First-principles data

Formula	Symmetry	System	Theory	Density of states within about 0.2 eV of the Fermi level [states/eV per atom]
rhombohedral CNZr3	R3c	+2% biaxial strain parallel to (0001)	DFT (PBE)	0.760